DFT-PBEsol gives rhombohedral Mg4PdAu2 [R-3m, rhombohedral] a density of states within about 0.2 eV of the Fermi level of 0.322 states/eV per atom, a shear modulus (Hill average) of 34.86 GPa, a Young's modulus (Hill average) of 91.06 GPa, an elastic constant C11 of 127.3 GPa, an elastic constant C12 of 62.11 GPa and an elastic constant C13 of 50.18 GPa. MS-B86bl predicts that the (11-20) facet of rhombohedral ordered Zr0.5Ti0.5As [R3m, rhombohedral] (t_film = 5.5 Å) has a density of states within about 0.2 eV of the Fermi level of 0.596 states/eV per atom. N12 predicts that the (110) surface of Cu4As [I4/m] (8.2 Å film) has a density of states within about 0.2 eV of the Fermi level of 0.324 states/eV per atom. DFT-HSE06 gives monoclinic Co2Hf3Ge4 [C2/m, monoclinic] a density of states within about 0.2 eV of the Fermi level of 0.350 states/eV per atom. DFT (LDA) gives the (11-20) facet of rhombohedral VZrCN [R-3m, rhombohedral] (t_film = 4.6 Å) a density of states within about 0.2 eV of the Fermi level of 0.476 states/eV per atom. DFT-r2SCAN predicts that the (110) facet of tetragonal Zr2Ag3 [I4/mmm, tetragonal] (t_film = 4.7 Å) has a density of states within about 0.2 eV of the Fermi level of 0.811 states/eV per atom. DFT-PBEsol predicts that the (11-20) facet of rhombohedral Sn2Si7C [R3m, rhombohedral] (t_film = 3.8 Å) has a density of states within about 0.2 eV of the Fermi level of 0.346 states/eV per atom. DFT-HSE06 gives the (100) facet of tetragonal CuFeSb [P4/nmm, tetragonal] (t_film = 9.6 Å) a density of states within about 0.2 eV of the Fermi level of 0.202 states/eV per atom, a spin polarisation near the Fermi level of 13.93 % and a largest spin moment on one atom of 3.213 μB. DFT-r2SCAN gives a (10-10)-cut slab of Hf6ZnSn2 (thickness ≈ 13 Å, indices referred to the ordered cell) (remark: doubtful: the average over energy may be far from the value at the Fermi level itself, and can even change the other way) a density of states within about 0.2 eV of the Fermi level of 0.922 states/eV per atom. DFT-PBEsol predicts that the (100) facet of tetragonal PdPb2 [I4/mcm, tetragonal] (t_film = 17.2 Å) has a density of states within about 0.2 eV of the Fermi level of 0.515 states/eV per atom. r2SCAN+SOC gives NbW2 [P-3m1] a density of states within about 0.2 eV of the Fermi level of 0.414 states/eV per atom and a mean Fermi velocity of 7.805 10⁵ m/s. MGGAC predicts that the (110) surface of TaNi2Al [Fm-3m] (10.5 Å film) has a density of states within about 0.2 eV of the Fermi level of 0.581 states/eV per atom. DFT-HSE06 predicts that the (100) facet of monoclinic Nb5V [C2/m, monoclinic] (t_film = 14.5 Å) has a density of states within about 0.2 eV of the Fermi level of 0.921 states/eV per atom. DFT-r2SCAN gives the (110) facet of tetragonal MoCo2Al [P4/mmm, tetragonal] (t_film = 7.6 Å) a density of states within about 0.2 eV of the Fermi level of 0.899 states/eV per atom. DFT (LDA) gives the (11-20) facet of hexagonal ZrAuCu [P-6m2, hexagonal] (t_film = 13.4 Å) a density of states within about 0.2 eV of the Fermi level of 0.887 states/eV per atom. PBEsol+SOC gives tetragonal Pu2Pd2In [P4/mbm, tetragonal] (remark: not the ground state) a density of states within about 0.2 eV of the Fermi level of 2.781 states/eV per atom, a largest spin moment on one atom of 4.685 μB and a largest orbital moment on one atom, in size of 2.697 μB. DFT-PBEsol gives a (010)-cut slab of MnCr2TaO8 (ca. 10 Å thick, in the ordered crystal's own setting, outermost O sites occupied by S) (remark: doubtful: the cells may differ in a second way, such as a distortion that only some of them made, so their differences needn't come from the stated change) a density of states within about 0.2 eV of the Fermi level of 0.478 states/eV per atom, a spin polarisation near the Fermi level of 58.96 % and a largest spin moment on one atom of 3.442 μB. BEEF-vdW gives the (100) surface of TiCoAl [I4mm] (7.0 Å film) a density of states within about 0.2 eV of the Fermi level of 0.941 states/eV per atom. r2SCAN+D3(BJ)-ATM predicts that AgAl6 [R-3m] has a density of states within about 0.2 eV of the Fermi level of 0.332 states/eV per atom. DFT-HSE06 gives a (10-10) film of Y3Sb2Te (about 11 Å thick ({211} on the underlying cubic axes), with Sc for the outermost Y) a density of states within about 0.2 eV of the Fermi level of 0.494 states/eV per atom. TM gives the (100) facet of tetragonal CoGa2 [I4/mmm, tetragonal] (t_film = 7.9 Å) a density of states within about 0.2 eV of the Fermi level of 0.703 states/eV per atom. DFT-r2SCAN predicts that the (10-10) facet of hexagonal ZrPdAg [P63/mmc, hexagonal] (t_film = 12.3 Å) has a density of states within about 0.2 eV of the Fermi level of 0.731 states/eV per atom. DFT-PBEsol predicts that a (110)-cut slab of TiNb (around 10 Å in thickness) has a density of states within about 0.2 eV of the Fermi level of 1.629 states/eV per atom. DFT-HSE06 gives hexagonal ordered Ti2Ga0.5Al0.5N [P-6m2, hexagonal] a density of states within about 0.2 eV of the Fermi level of 0.327 states/eV per atom. MVS gives the (100) facet of tetragonal SrRuIrSi2 [I-4m2, tetragonal] (t_film = 10.4 Å) a density of states within about 0.2 eV of the Fermi level of 0.496 states/eV per atom. HSEsol gives the (10-10) facet of hexagonal Fe3Al2Ge [P63/mmc, hexagonal] (t_film = 8.4 Å) a density of states within about 0.2 eV of the Fermi level of 0.237 states/eV per atom, a spin polarisation near the Fermi level of -4.88 % and a largest spin moment on one atom of 2.932 μB. WC predicts that the (110) surface of LaYPt2 [Amm2] (10.2 Å film) has a density of states within about 0.2 eV of the Fermi level of 0.807 states/eV per atom. BLYP gives a (11-20) film of SrAgCu (about 11 Å thick, with Pd for the outermost Ag) (remark: doubtful) a density of states within about 0.2 eV of the Fermi level of 0.340 states/eV per atom. DFT-PBEsol predicts that the (100) facet of orthorhombic Cr2AlB2 [Cmmm, orthorhombic] (t_film = 4.4 Å) has a density of states within about 0.2 eV of the Fermi level of 0.813 states/eV per atom, a spin polarisation near the Fermi level of 28.15 % and a largest spin moment on one atom of 1.454 μB. HISS predicts that orthorhombic MgRh2Si [Cmcm, orthorhombic] has a density of states within about 0.2 eV of the Fermi level of 0.325 states/eV per atom. DFT-PBEsol gives the (11-20) facet of rhombohedral IrRh2CoAl4 [R-3m, rhombohedral] (t_film = 8.3 Å) a density of states within about 0.2 eV of the Fermi level of 0.635 states/eV per atom. DFT-r2SCAN predicts that the (10-10) facet of hexagonal Ti3Ir2Zn3 [P-62m, hexagonal] (t_film = 18.1 Å) has a density of states within about 0.2 eV of the Fermi level of 0.683 states/eV per atom.